DFT results

1. pristine (0001) facet of β-phase Si3N4, F atom (bonded to Si of the surface) of reacted HF (split into F (on Si) and H (on N)), coverage 0.67 per nm²: r2SCAN on r2SCAN+rVV10 geometries (remark: the surface is metastable, as it has a lower form; other products may be lower) ground-state q_Bader(F) -0.84 e, net Bader charge of the core-ionized fluorine atom, core-hole charge included -0.02 e, Bader electrons gained by the adsorbate upon core-hole creation (overestimates the charge transfer) 0.18
2. AlH(CH3)I adsorbed on Al-terminated γ-TiAl(110): RPBE//rev-vdW-DF2 (remark: the same calculation in rev-vdW-DF2 missed its lab check; some starts fell apart, so it may be short-lived) adsorption energy E_ads (negative = bound) -1.24 eV, formation energy relative to Al(s), CH4(g), HI(g) and H2(g) -1.14 eV
3. clean Ru(0001), ordered monolayer of the sulfonic acid C18H38O3S (R-SO3H → RSO3* + ½ H2, R = octadecyl), 3.17 molecules per nm², 1 per cell: optB88-vdW on rev-vdW-DF2 geometries (remark: this kind of calculation missed its lab check; such changes were mostly too negative; noisy by about 0.05 eV) change in work function after coating (Δφ) -2.44 eV
4. hydrogen at an interstitial site near the interface of nitrided SiO2 with the polar basal faces of 4H-SiC, 4.9 Å into the 4H-SiC from interface 1, the Si face, (0001), of 4H-SiC against nitrided SiO2, bonded to 1 C + 1 Si at charge +1, bonded to 4 Si at charge -1: HSE06 (remark: one site in one model; this method missed its lab check) isotropic hyperfine coupling constant A_iso of the 1H nucleus with the most spin density, charge state 0 1051.6 MHz